We ran r2SCAN+U on BaMn2Si2O7(111) [C2/c] and found that its surface energy γ is 0.91 J/m2. We ran RPA, on RPBE's structures on the (0001) surface of NdAg2Zn3 [P6/mmm] (sites: 1) and found that its ΔE_H* (RPA) is -0.10 eV, its E_ads^RPA(OH) is -0.63 eV and its atomic hydrogen adsorption energy minus OH adsorption energy within the random-phase approximation (RPA) is 0.53 eV. We ran r2SCAN+rVV10 on Fe4Ni [R-3m] and found that its surface energy weighted by Wulff facet area fractions is 2.80 J/m2, its flatness of the Wulff construction is 1, its equilibrium crystal shape (ECS) elongation is 1.01, its degree of sphericity of the equilibrium crystal habit is 0.98 and its energy of formation of a 5 nm nanocrystal is 0.212 eV/atom. We ran r2SCAN+rVV10 on Ba2ZnO3(100) [C2/c] and found that its surface energy γ is 0.89 J/m2.